First-principles data

When Al₂Cu₂Pt (001) (space group C2/m) (17.8 Å slab) is calculated with PBE, the mean distance to the nearest neighbour is 2.526 Å, the distance between the film's outermost nuclei is 16.28 Å and the shortest distance between two atoms is 2.469 Å.
When Ge₄Se₂SnTe₃ (010) (space group Cm) (6.2 Å slab) is calculated with PBEsol, the mean distance to the nearest neighbour is 2.618 Å, the distance between the film's outermost nuclei is 4.382 Å and the shortest distance between two atoms is 2.345 Å.